Simulation summary

ordered Sc2Se1.5S1.5 (space group C2/m) was studied in MACE-MPA-0+D3(BJ) (machine-learned potential), where its cell volume per atom equals 21.7 Å³/atom. Within r2SCAN+SOC, the point defect Au(Pt) (site 3 of 3) in NbPt5V4 (space group P4/mmm) (10% Au substitution) is found to have a D(E) averaged from about 0.4 eV below to about 0.4 eV above EF of 0.774 states/eV per atom. Within HSE06+D3(BJ), the point defect N(S) (site 5 of 10) in Mo2NbS10Ta2 (space group P1) (1 in every 20 substituted) is found to have a D(E) averaged from about 0.4 eV below to about 0.4 eV above EF of 0.207 states/eV per atom. The point defect Ge(Cr) (12-fold site) in C6Cr23 (space group Fm-3m) (1 in every 23 substituted) was studied in r2SCAN+rVV10, where its D(E) averaged from about 0.4 eV below to about 0.4 eV above EF equals 0.738 states/eV per atom. The neutral point defect V(At) (next to 1 Mg and 2 Sn) in a sheet of At4MgSn (cell size N_atoms = 36) was studied in DFT (r2SCAN), where its total spin magnetic moment of the cell equals 1 μB and its largest local magnetic moment (spin contribution) equals 0.235 μB. Within DFT (r2SCAN), the point defect Zn(Pd) (12-fold site) in InPd5Sb (space group P4/mmm) (1 in every 20 substituted) is found to have a lattice constant a of 4.073 angstrom, a lattice parameter c of 7.308 angstrom, an average nearest-neighbor distance at the 12-coordinate dopant site of 2.827 angstrom and a change in cell volume per atom of 0.211 %. Experiment gives InN (P63mc) a band gap of 0.7 eV (wurtzite, 298 K, approximate). Within LMBJ, indium nitride (InN) is found to have a theoretical maximum bandgap in the neighbourhood of the Fermi energy of 0.861 eV and a theoretical electronic gap between occupied and empty levels of 0.861 eV. Within PET-OMat-S+D3(BJ) (machine-learned potential), ZnSb2 (space group P43212) is found to have a heat of formation of 0.09 eV/atom.